Computed values

formula & case & method & remark & shortest bond from adsorbate C to surface Co [Å] \\
\hline
1,3-dimethylimidazol-2-ylidene adsorbed on Co(0001), with a full layer of H in fcc hollows & intact molecule, surface coverage 1.19 nm^-2 & rev-vdW-DF2 & at best metastable, as a reacted form is lower in r2SCAN+rVV10; a bond of the surface opens & 1.97 \\